{"formula": "NaSr2O6At", "sg": "#225", "xc": "DFT-PBEsol", "mean electron mass [m_e]": 0.42}
{"formula": "Sr2ScO3F", "sg": "#129", "xc": "SOGGA", "mean electron mass [m_e]": 0.44}
{"formula": "HfZr4Se10", "sg": "#12", "case": "2D sheet, 2 ML", "xc": "rVV10", "remark": "doubtful", "mean electron mass [m_e]": 0.40}
{"formula": "Pb2SnSTe2", "sg": "#156", "xc": "hybrid DFT (HSE06)", "mean electron mass [m_e]": 0.15}
{"formula": "N2SI2", "sg": "#14", "case": "2D sheet, 2 ML", "xc": "rev-vdW-DF2", "mean electron mass [m_e]": 1.33}
{"formula": "KNbO3", "sg": "Amm2", "xc": "DFT-PBEsol", "mean electron mass [m_e]": 0.47}
{"formula": "SrCaZn2Cl8", "sg": "#82", "xc": "DFT (r2SCAN)", "mean electron mass [m_e]": 0.42}
{"formula": "LiTaRuSi", "sg": "#216", "xc": "DFT (r2SCAN)", "mean electron mass [m_e]": 0.35}